Simulation summary

When the (110) surface of Zr$_{4}$TiN$_{5}$ (space group I4/m) (film thickness 20.1 Å) is calculated with r²SCAN+SOC, the density of states within about 0.2 eV of the Fermi level is 0.413 states/eV per atom.
We ran PET-OMat-S (machine-learned potential) on the (110) surface of PdZn$_{5}$ (space group Amm2) (film thickness 5.8 Å) and found that its surface energy is 0.90 J/m².
We ran HSE06 on a slab model of the (110) surface of HfFeRhAl (ca. 9 Å thick) (remark: doubtful) and found that its work function is 4.19 eV.
When InAlPAs (space group Pmm2) is calculated with PET-OMat-S (machine-learned potential), the formation energy is -0.36 eV per atom.
When the (11$\bar{2}$0) surface of InGeTe$_{2}$ (space group R$\bar{3}$m) (film thickness 8.5 Å) is calculated with MS-PBEl, the density of states within about 0.2 eV of the Fermi level is 0.235 states/eV per atom.
When the (001) surface of scheelite-type ScVO$_{4}$ (film thickness 7.9 Å) is calculated with PBEsol, the surface energy is 0.63 J/m².
We ran PBEsol on the (100) surface of SrCuPtGe$_{2}$ (space group I$\bar{4}$m2) (film thickness 8.6 Å) and found that its work function is 3.85 eV.
When CaSnS$_{2}$ (space group P4/mmm) is calculated with PBEsol, the calculated band gap is 0.00 eV.
When V2WSi6 (space group C222) is calculated with PBEsol+DMFT, the largest lasting moment of a d shell in the paramagnet is 0.219 μB, the largest instantaneous moment of a d shell is 1.828 μB and the mass enhancement of the quasiparticles is 1.186.
We ran r²SCAN on the (110) surface of Mn$_{3}$Co (space group Fm$\bar{3}$m) (film thickness 4.0 Å) and found that its magnetic moment is 3.58 μB per atom.
We ran r²SCAN+rVV10 on the (100) surface of Ti$_{2}$CuH$_{2}$ (space group I4/mmm) (film thickness 6.2 Å) and found that its surface energy is 2.09 J/m².
We ran PBEsol on Sr2InSn (space group Fm-3m) (remark: without LO-TO splitting) and found that its highest zone-center phonon is 116 cm⁻¹.
We ran r²SCAN on a neutral Pd-on-Ga antisite in SrPdZnGa (space group R3m) (32-atom cell, from the pure elements) and found that its formation energy is -0.11 eV.
When a neutral Rh interstitial in BaRh2Zn2 (space group I4/mmm) (25-atom cell, from the pure elements) is calculated with HSE06 (remark: doubtful: it includes the strain energy of another functional's geometry), the formation energy is 1.32 eV.
We ran LDA on CoPt2Ni2Si4 (space group P3m1) (remark: doubtful: it includes the strain energy of another functional's geometry) and found that its formation energy is -0.40 eV per atom.
When a neutral vacant fluorine site in CrAlF$_{6}$ (space group P$\bar{3}$1c) (48-atom supercell) is calculated with PBEsol, the calculated widest gap near the Fermi level is 1.054 eV and the calculated gap between filled and empty levels is 0.266 eV.
We ran r²SCAN on SrCaAg$_{4}$Al$_{4}$ (space group Imma) and found that its calculated band gap is 0.00 eV.
When Y$_{2}$MnSe$_{2}$S$_{2}$ (space group Imma) is calculated with PBEsol+DMFT, the largest lasting moment of a d shell in the paramagnet is 4.759 μB and the largest instantaneous moment of a d shell is 4.785 μB.
We ran PBEsol on a phosphorus atom occupying a sulfur lattice site (site 2 of 3) in orthorhombic Cu$_{3}$AsS$_{4}$ (site fraction 1/16) and found that its density of states within about 0.4 eV of the Fermi level is 0.281 states/eV per atom.
When the (010) surface of Al$_{2}$Cu (space group P2$_{1}$/m) (film thickness 8.4 Å) is calculated with PBEsol, the work function is 4.28 eV.
We ran r²SCAN on the (11$\bar{2}$0) surface of SrAuAg$_{2}$ (space group R3m) (film thickness 9.3 Å) and found that its density of states within about 0.2 eV of the Fermi level is 0.367 states/eV per atom.
When Ba$_{2}$Sr$_{2}$N$_{2}$FBr (space group P2/m) is calculated with SevenNet-0+D3(BJ) (machine-learned potential), the bulk modulus is 48 GPa.
We ran BEEF-vdW on the (010) surface of Mn$_{5}$Ga$_{6}$ (space group Immm) (film thickness 9.2 Å) and found that its density of states within about 0.2 eV of the Fermi level is 0.686 states/eV per atom, its spin polarisation near the Fermi level is -31.56 % and its largest spin moment on one atom is 3.794 μB.
When the (110) surface of TiRh$_{8}$ (space group I4/mmm) (film thickness 5.7 Å) is calculated with r²SCAN, the work function is 4.72 eV.
We ran PBEsol on In6GaB3P4As6 (space group C2) (remark: doubtful: it relaxed to a cell whose proportions differ from the given one's by over 8%) and found that its formation energy is 0.04 eV per atom.
We ran r²SCAN on the (101) surface of TiRu$_{5}$Si$_{4}$ (space group P4/mmm) (film thickness 8.6 Å) and found that its density of states within about 0.2 eV of the Fermi level is 0.438 states/eV per atom.
We ran HSE06 on AlGaPAs (space group I$\bar{4}$m2) (remark: doubtful: it includes the strain energy of another functional's geometry) and found that its energy of mixing from Al2PAs and Ga2PAs in the P4/mmm structure is 4.498 meV/atom.
When a silicon atom occupying a selenium lattice site in tetradymite-type Bi$_{2}$Te$_{2}$Se (space group R$\bar{3}$m) (site fraction 1/7) is calculated with r²SCAN+D3(BJ), the lattice constant a is 4.284 Å, the lattice constant c is 30.74 Å, the mean distance from the doped site to its 6 nearest neighbours is 2.961 Å and the change in volume per atom is -1.716 %.
When a slab model of the (010) surface of ScPdAu$_{4}$ (roughly 9 angstroms thick, using the ordered phase's crystallographic axes, outermost gold atoms replaced by copper) is calculated with r²SCAN, the work function is 4.55 eV.
We ran PBEsol on Mg$_{3}$HfTi$_{2}$N$_{6}$ (space group C2/m) (remark: without LO-TO splitting) and found that its highest zone-center phonon is 691 cm⁻¹.
When the (110) surface of CaY$_{2}$Pd (space group P4/mmm) (film thickness 7.5 Å) is calculated with TM, the density of states within about 0.2 eV of the Fermi level is 1.008 states/eV per atom.
We ran WC on the (001) surface of La$_{2}$BiTe (space group I4$_{1}$/amd) (film thickness 9.7 Å) (remark: doubtful) and found that its density of states within about 0.2 eV of the Fermi level is 0.405 states/eV per atom.